HISS+SOC gives the Sr4BiBr5 (010) surface in C2/m, monoclinic (9.2 Å film) a calculated band gap Eg of 1.23 eV. r²SCAN gives In2CrTeO8 in Cmmm a calculated band gap Eg of 0.31 eV. HISS gives the K2Pb2AsSb (11-20) surface in P3m1, trigonal (6.6 Å film) a calculated band gap Eg of 0.80 eV. HISS predicts that a (110) surface slab of RhCo (about 9 Å thick ({100} on the underlying cubic axes), with Nb for the outermost Co) has a calculated band gap Eg of 0.00 eV.